* orthorhombic Sc2Ni4Zn3 (Cmce): r2SCAN Sc 3d orbital occupancy per atom 2.0, occupied Sc 3d band center relative to the Fermi level -2.23 eV, Ni 3d orbital occupancy per atom 9.0, occupied Ni 3d band center relative to the Fermi level -1.95 eV, Zn 3d orbital occupancy per atom 9.9, occupied Zn 3d band center relative to the Fermi level -7.41 eV
* monoclinic Ca3V5O12 (C2/c): r2SCAN+U E_VBM − E_VBM(opposite spin) 2.92 eV, absolute difference between majority- and minority-spin CBM energies 0.99 eV
* BaAuGa (P-6m2): r2SCAN net magnetization 0.00 Bohr magnetons per atom
* Li2CeCuCl8 (P-1): r2SCAN+rVV10 shifted to the HSE06 gap refractive index at 589 nm in a direction 42° from the a axis 1.95, principal refractive index at 589 nm (axis inclined 29° to c) 2.18, index of refraction at 589 nm along a principal axis tilted 46° from b 2.22